monoclinic I6 In2 K3 Tl1 in Cm was studied in MS2 (remark: doubtful: it includes the strain energy of another functional's geometry), where its alloy formation enthalpy from the R3m parent compounds KTlI2 and KInI2 equals 0.002 meV per atom.